First-principles data

amorphous InGaZnO4 of low density (5.24 g/cm³), Ga atom (bonded to 4 O; 3.59 Å from the defect) at interstitial H (charge -1; as a hydroxyl; nearest metals Zn at 2.4 Å, In at 2.6 Å, In at 3.0 Å, Ga at 3.2 Å and Ga at 3.2 Å)
functional: LAK on r²SCAN geometries
remark: such values missed their lab check; a learned potential made the glass; metals trap two of the electrons, and in HSE06 such forms are almost never as stable as charge +1; includes a lasting rearrangement of the glass
quadrupole coupling C_Q of ⁷¹Ga: 19.6 MHz

lone Al adatom at a square-microfaceted A step on Ru(0001)
functional: transition-state theory on PBEsol
remark: the same calculation in r2SCAN+rVV10 missed its lab check on barriers
rate per path of descending the step by a hop (25 °C): 4.5e+06 s⁻¹
rate per path of descending the step by a hop (100 °C): 7e+07 s⁻¹
rate per path of descending the step by a hop (250 °C): 1.6e+09 s⁻¹
rate per path of descending the step by a hop (400 °C): 9e+09 s⁻¹

a-InGaZnO (In:Ga:Zn = 4:1:1), O atom (of those within 4 Å) whose 1s level changes most at an O vacancy holding one H (charge +1)
functional: HSE06 ΔSCF on r²SCAN geometries
remark: not checked against measurements; a learned potential made the glass; without the cell's charged background, about 0.2 eV higher per unit of positive charge; some sites include a lasting rearrangement of the glass
core-level O 1s binding-energy shift (relative to its element's mean in the defect-free film, mean over 12 sites): 0.37 eV
core-level O 1s binding-energy shift (relative to its element's mean in the defect-free film, lowest of 12 sites): -0.09 eV
core-level O 1s binding-energy shift (relative to its element's mean in the defect-free film, highest of 12 sites): 0.90 eV

Al vacancy on Al/Nb-terminated D022 Al3Nb(112), bulk-truncated surface
functional: RPBE + transition-state theory with r²SCAN vibrations
remark: the same calculation in r2SCAN missed its lab check on pure metals' adatoms; its lowest form is Nb vacancy plus Nb on Al's site
log10 of the defect's own diffusion coefficient in cm²/s at 300 °C (along [11-1]): -15.3
log10 of the surface mass-transport diffusivity δD in cm³/s at 100 °C (along [11-1], stoichiometric crystal): -47.9
log10 of the surface mass-transport diffusivity δD in cm³/s at 300 °C (along [11-1], stoichiometric crystal): -34.2
log10 of the surface mass-transport diffusivity δD in cm³/s at 400 °C (along [11-1], stoichiometric crystal): -30.4